Simulation summary

| Compound | Symmetry | System | Theory | Remark | Result |
|---|---|---|---|---|---|
| monoclinic KSnPS4 | P2_1/c, No. 14 | point defect F(S), on the 4e position, fractional coordinates 0.39, 0.75, 0.85 | HSE | - | charge-state transition level (1+/1-) referenced to the VBM 1.38 eV; charge-state transition level (1+/1-) under the CBM 1.18 eV |
| monoclinic C10H8Dy2N4O14S | C2/c, No. 15 | point defect v(C), Wyckoff position 8f (0.08, 0.48, 0.09) | r2SCAN+rVV10 with HSE06 band edges | 4f levels left out | charge-state transition level (1+/0) referenced to the VBM 0.49 eV; charge-state transition level (1+/0) under the CBM 4.03 eV; charge-state transition level (0/1-) referenced to the VBM 3.29 eV; charge-state transition level (0/1-) under the CBM 1.23 eV |
| orthorhombic Ta2Sb2S7 | Imm2, No. 44 | point defect Br(S), Wyckoff 4d, x = 0, y = 0.39, z = 0.58 | DD-RSH-CAM | further charges may be stable | charge-state transition level (1+/0) referenced to the VBM 0.65 eV; charge-state transition level (1+/0) under the CBM 0.01 eV |
| AgAuCl4 | C2/c | Cl vacancy, site 8f at 0.14 0.32 0.65 | HSE | further charges may be stable | charge-state transition level (0/1-) referenced to the VBM 1.66 eV; charge-state transition level (0/1-) under the CBM 0.11 eV |
| bixbyite In2O3 | Ia-3, No. 206 | v(In)–v(O) complex | r²SCAN | the host may rearrange around v_In–v_O(+3); the host may rearrange around v_In–v_O(+2) | charge-state transition level (3+/2+) referenced to the VBM -0.31 eV |
| Li2CdSnS4 | Pmn21 | Li on Sn's site | r2SCAN with HSE06 band edges | - | charge-state transition level (3+/1+) referenced to the VBM 0.99 eV; charge-state transition level (3+/1+) under the CBM 2.07 eV; charge-state transition level (1+/1-) referenced to the VBM 1.56 eV; charge-state transition level (1+/1-) under the CBM 1.50 eV; charge-state transition level (2-/3-) referenced to the VBM 2.67 eV; charge-state transition level (2-/3-) under the CBM 0.39 eV |
| rhombohedral CdGaAsS | R3m, No. 160 | point defect H(i) | r2SCAN with HSE06 band edges | - | charge-state transition level (1+/1-) referenced to the VBM 1.28 eV; charge-state transition level (1+/1-) under the CBM 0.11 eV |
| trigonal calcium magnesium arsenide (CaMg2As2) | P-3m1, No. 164 | point defect v(As) | DD-RSH-CAM | further charges may be stable | charge-state transition level (2+/1+) referenced to the VBM 0.25 eV; charge-state transition level (2+/1+) under the CBM 1.85 eV; charge-state transition level (1+/0) referenced to the VBM 2.08 eV; charge-state transition level (1+/0) under the CBM 0.03 eV |
| tetragonal barium magnesium bismuth fluoride (BaMgBiF) | P4/nmm, No. 129 | point defect C(Bi) | r2SCAN+rVV10 with HSE06 band edges | - | charge-state transition level (0/1-) referenced to the VBM 0.69 eV; charge-state transition level (0/1-) under the CBM 0.81 eV |
| monoclinic ZrO2 | P2_1/c, No. 14 | point defect Mg(i) | HSE | further charges may be stable | charge-state transition level (2+/1+) referenced to the VBM 4.72 eV; charge-state transition level (2+/1+) under the CBM 0.53 eV; charge-state transition level (1+/0) referenced to the VBM 5.04 eV; charge-state transition level (1+/0) under the CBM 0.21 eV |
| quartz (SiO2) | P3_221, No. 154 | Mg(Si)–P(Si) complex | HSE | the host may rearrange around Mg_Si–P_Si(+2); the host may rearrange around Mg_Si–P_Si(+1) | charge-state transition level (2+/1+) referenced to the VBM 0.61 eV; charge-state transition level (2+/1+) under the CBM 7.17 eV |
| hexagonal GaTe | P6_3/mmc, No. 194 | point defect H(i) | HSE | - | charge-state transition level (1+/1-) referenced to the VBM 0.37 eV; charge-state transition level (1+/1-) under the CBM 0.52 eV |
| trigonal calcium zinc arsenide (CaZn2As2) | P-3m1, No. 164 | point defect Zn(As) | r2SCAN with HSE06 band edges | - | charge-state transition level (2-/3-) referenced to the VBM 1.22 eV; charge-state transition level (2-/3-) under the CBM 0.07 eV |
| Ba3SrZn2W2O12 | R3m | Li on Sr's site | HSE | - | charge-state transition level (1+/1-) referenced to the VBM 0.89 eV; charge-state transition level (1+/1-) under the CBM 3.59 eV |
| rhombohedral potassium zinc arsenide (K4ZnAs2) | R-3m, No. 166 | point defect K(i) | r2SCAN+rVV10 with HSE06 band edges | - | charge-state transition level (1+/0) referenced to the VBM 1.37 eV; charge-state transition level (1+/0) under the CBM 0.06 eV |
| stannite Ag2CdGeSe4 | - | point defect v(Se) | r2SCAN+rVV10 with HSE06 band edges | - | charge-state transition level (2+/0) referenced to the VBM 0.21 eV; charge-state transition level (2+/0) under the CBM 0.67 eV; charge-state transition level (0/1-) referenced to the VBM 0.74 eV; charge-state transition level (0/1-) under the CBM 0.14 eV |
| monoclinic gallium niobium oxide (GaNbO4) | C2/m, No. 12 | point defect Si(Ga) | HSE | further charges may be stable | charge-state transition level (1+/0) referenced to the VBM 4.53 eV; charge-state transition level (1+/0) under the CBM 0.60 eV |
| monoclinic Pb2(SO4)F2 | C2/c, No. 15 | point defect Tl(Pb) | r2SCAN with HSE06 band edges | - | charge-state transition level (1+/1-) referenced to the VBM 1.17 eV; charge-state transition level (1+/1-) under the CBM 3.88 eV |
| monoclinic MgPSeS2 | C2/m, No. 12 | point defect Cl(S) | r2SCAN+rVV10 with HSE06 band edges | - | charge-state transition level (1+/0) referenced to the VBM 1.45 eV; charge-state transition level (1+/0) under the CBM 2.00 eV; charge-state transition level (0/1-) referenced to the VBM 1.81 eV; charge-state transition level (0/1-) under the CBM 1.64 eV |
| tetragonal BeZnSi2P4 | I-4, No. 82 | point defect v(P) | DD-RSH-CAM | - | charge-state transition level (1+/0) referenced to the VBM 0.82 eV; charge-state transition level (1+/0) under the CBM 1.20 eV; charge-state transition level (0/1-) referenced to the VBM 1.34 eV; charge-state transition level (0/1-) under the CBM 0.67 eV |
| monoclinic CuGaTeS | Cc, No. 9 | point defect N(Te) | HSE | - | charge-state transition level (0/1-) referenced to the VBM 0.04 eV; charge-state transition level (0/1-) under the CBM 1.59 eV |
| fergusonite LaNbO4 | - | point defect N(O), Wyckoff position 8f (0.24, 0.47, 0.18) | r2SCAN with HSE06 band edges | - | charge-state transition level (3+/2+) referenced to the VBM 1.09 eV; charge-state transition level (3+/2+) under the CBM 4.27 eV |
| BaGeOF4 | Pbcm | Cl on O's site | HSE | - | charge-state transition level (1+/1-) referenced to the VBM 4.71 eV; charge-state transition level (1+/1-) under the CBM 1.57 eV |
| β-Ga2O3 | C2/m | S on O's site next to a vacancy of O | r²SCAN | - | charge-state transition level (4+/2+) referenced to the VBM 0.21 eV; charge-state transition level (2+/0) referenced to the VBM 2.05 eV |
| orthorhombic strontium zinc phosphide (Sr2ZnP2) | Cmc2_1, No. 36 | point defect Zn(P), 4a (0, 0.17, 0.72) | DD-RSH-CAM | further charges may be stable | charge-state transition level (1-/2-) referenced to the VBM 1.59 eV; charge-state transition level (1-/2-) under the CBM 0.08 eV |
| VO(PO4) | P4/n | interstitial V | HSE | further charges may be stable | charge-state transition level (4+/2+) referenced to the VBM 1.27 eV; charge-state transition level (4+/2+) under the CBM 1.83 eV; charge-state transition level (2+/0) referenced to the VBM 1.48 eV; charge-state transition level (2+/0) under the CBM 1.62 eV |
| tetragonal Sr2CaBN3 | P4/mmm, No. 123 | point defect Li(Sr) | r2SCAN with HSE06 band edges | further charges may be stable | charge-state transition level (0/1-) referenced to the VBM 0.26 eV; charge-state transition level (0/1-) under the CBM 1.44 eV |
| 3C-AlN | - | point defect N(Al) | r2SCAN with HSE06 band edges | - | charge-state transition level (2+/1+) referenced to the VBM 1.43 eV; charge-state transition level (2+/1+) under the CBM 3.12 eV; charge-state transition level (1+/0) referenced to the VBM 2.40 eV; charge-state transition level (1+/0) under the CBM 2.15 eV; charge-state transition level (0/1-) referenced to the VBM 3.08 eV; charge-state transition level (0/1-) under the CBM 1.48 eV |
| cubic Y2O3 | Ia-3 | Ca on Y's site next to N on O's site | HSE | - | charge-state transition level (3+/2+) referenced to the VBM 1.41 eV; charge-state transition level (3+/2+) under the CBM 4.25 eV; charge-state transition level (2+/1+) referenced to the VBM 2.08 eV; charge-state transition level (2+/1+) under the CBM 3.58 eV; charge-state transition level (1+/1-) referenced to the VBM 2.15 eV; charge-state transition level (1+/1-) under the CBM 3.51 eV |
| monoclinic ordered Sc0.25Ga0.75N | Cm, No. 8 | substitutional vanadium on the Sc site | HSE | further charges may be stable | charge-state transition level (2+/1+) referenced to the VBM 1.45 eV; charge-state transition level (2+/1+) under the CBM 1.93 eV; charge-state transition level (1+/0) referenced to the VBM 2.36 eV; charge-state transition level (1+/0) under the CBM 1.02 eV |
| h-BN | P63/mmc | vacancy of B next to a vacancy of N | r²SCAN | the host may rearrange around v_B–v_N(+1) | charge-state transition level (1+/0) referenced to the VBM 0.07 eV |
| NaPO3 | P-1 | Sr on Na's site, site 2i at 0.42 0.74 0.7 | r2SCAN with HSE06 band edges | - | charge-state transition level (1+/1-) referenced to the VBM 5.04 eV; charge-state transition level (1+/1-) under the CBM 2.16 eV |